Simulation summary

Crystal & System & Functional & Remark & Base-10 logarithm of the gas pressure in bar at 25 °C & Base-10 logarithm of the gas pressure in bar at 100 °C & Base-10 logarithm of the gas pressure in bar at 400 °C \\
\hline
added oxygen atom in amorphous Ni$_{50}$Ta$_{50}$ & mean of cells, lowest-energy site at occupancy 0.5, equilibrated with ideal spin-triplet O$_2$ gas & PBEsol on rescaled r²SCAN geometries & not checked against measurements; the glass itself settled at a site, which makes this unsure; a most stable site has a host atom moved to another place, and a lower one may have been missed; a learned potential made the glass & -122.5 & -95.9 & -49.1 \\
added chlorine atom in amorphous Ta$_4$N$_5$ & avg. over cells, lowest-energy site occupancy 1/2, equilibrium with Cl$_2$ (ideal gas) & r2SCAN & not checked against measurements; a most stable site has a host atom moved to another place, and a lower one may have been missed; a cell of the glass isn't fully settled; a learned potential made the glass & -28.9 & -21.3 & -7.8 \\